Calculated properties

When orthorhombic PtSbAs (Pbca, #61) is calculated with HSE06, the calculated band gap is 0.2 eV. When tetragonal CuGaSiSe4 (I-4, #82) is calculated with HSE06, the calculated band gap is 2.7 eV. We ran HSE06 on tetragonal Ba4PdSe5 (I4/m, #87) and found that its calculated band gap is 0.9 eV. We ran r2SCAN on monoclinic Mg5InSb4 (P2/m, #10) and found that its calculated band gap is 0.0 eV. When Ba4Ir3O10 (Cmce) is calculated with r2SCAN, the calculated band gap is 0.0 eV. When orthorhombic Ba2Sr2Ca2H7Cl4F (Pmm2, #25) is calculated with r2SCAN, the calculated band gap is 2.2 eV. We ran PBEsol on trigonal Hf8Zr8C12F9 (P-3m1, #164) and found that its calculated band gap is 0.0 eV. When rhombohedral HgGaSbTe (R3m, #160) is calculated with HSE06, the calculated band gap is 0.2 eV.